At the r2SCAN level, YCuMg₁₄O₁₆ in P4/mmm shows an average electron effective mass of 0.37 m_e. According to r2SCAN, ScSn₂ in Cmmm has a plasma frequency of 4.38 eV, a Fermi-surface rms average of vF of 6.73 ×10⁵ m/s, a λ × ρ0 of 18.5 ×10⁻¹⁶ Ω m², a smallest principal plasma frequency of 4.06 eV, a Drude plasma energy (maximum over directions) of 4.61 eV and a ρλ product along the best axis of 17.3 ×10⁻¹⁶ Ω m². According to r2SCAN+rVV10, NiIrSe₄ in C2/m has a bulk resistivity times mean free path along the axis where the product is largest of 37.6 ×10⁻¹⁶ Ω m². At the r2SCAN+rVV10 level, Rb2Te in P63/mmc shows an energy separation ΔE to the next valence band of 0.46 eV. According to r2SCAN, L21 Co₂HfAl has an elastic tensor component C11 of 287 GPa, an elastic tensor component C12 of 100 GPa and an elastic tensor component C44 of 119 GPa. At the r2SCAN level, Sr2FeIr2 in Immm shows a density of states at the Fermi energy of 0.47 per eV per atom. At the r2SCAN+rVV10 level, Rb2CoTe2 in Ibam shows a Te 5p orbital occupancy per atom of 5.1 and an occupied Te 5p band center relative to the valence band maximum of -1.61 eV. At the r2SCAN level, Hf₂Zr₂C₃ in C2/m shows a PDOS(EF) of hafnium 5d orbitals per eV per atom of Hf of 0.44, a PDOS(EF) of zirconium 4d orbitals per eV per atom of Zr of 0.43 and a PDOS(EF) of carbon 2p orbitals per eV per atom of C of 0.092.